Calculated properties

formula; symmetry; functional; vibrational free energy at 50 K [meV atom⁻¹]; vibrational free energy at 100 K [meV atom⁻¹]; vibrational free energy at 200 K [meV atom⁻¹]; vibrational free energy at 298 K [meV atom⁻¹]; vibrational free energy at 600 K [meV atom⁻¹]; vibrational free energy at 1000 K [meV atom⁻¹]
Li₂PaWO₆; P1̄; r²SCAN; 61; 60; 50; 33; -57; -232
CuAsO₄; C2/m; r2SCAN+rVV10; 81; 80; 73; 61; -11; -159
DyIrSi; Pnma; r²SCAN; 32; 28; 9; -22; -156; -395
PdSe2; Pa-3; r²SCAN; 24; 18; -5; -40; -192; -453
NaTiSi₂O₆; P1̄; r2SCAN+U; 88; 87; 80; 68; -3; -148
Sr₂YFe₃O₈; P4/mmm; r2SCAN+U; 58; 56; 46; 27; -67; -249
Cr3Ga; Pm-3n; r²SCAN; 34; 32; 16; -10; -132; -354
Cu₂CdSnSeS₃; Cm; r²SCAN; 31; 26; 5; -27; -167; -412
monoclinic Cu₂O(SeO₃); -; r²SCAN; 65; 63; 52; 34; -57; -233
Rb₃V₅O₁₄; P31m; r²SCAN; 68; 65; 51; 31; -69; -255
Ba2BeP2; Ibam; r2SCAN+rVV10; 36; 32; 13; -17; -148; -381
ordered Hg₀.₅Zn₀.₅Te; Pna2₁; r2SCAN+rVV10; 17; 9; -23; -67; -245; -540
SrGa2As2O7; R32; r²SCAN; 64; 61; 49; 28; -71; -258
K2Cr2O7; C2/c; r²SCAN; 69; 65; 51; 28; -77; -269
Ta₄Fe₄Si₇; I4/mmm; r²SCAN; 48; 46; 35; 14; -88; -282
Ba3TaAs3O; Pnma; r2SCAN+rVV10; 28; 22; -3; -38; -190; -451
Pr3Sb5O12; I-43m; r²SCAN; 55; 52; 39; 18; -86; -280
La₂NHTe; I4̄m2; r²SCAN; 61; 57; 40; 14; -102; -310
NaMnSi2O6; C2/c; r2SCAN+U; 88; 87; 81; 68; -1; -146
Ba₂Y(BO₃)₂Cl; P2₁/m; r²SCAN; 78; 75; 63; 43; -53; -233
scheelite-type PbMoO₄; -; r²SCAN; 60; 57; 41; 17; -93; -294
KHf2(PO4)3; R-3c; r²SCAN; 87; 85; 75; 59; -24; -185
LiNbO₂; R3m; r²SCAN; 72; 72; 67; 55; -16; -165
MgGa₂S₄; R3̄m; r2SCAN+rVV10; 44; 41; 27; 4; -107; -313